Simulation summary

[r²SCAN] orthorhombic silver indium sulfide: minimum anti-site pair energy = 1.17 eV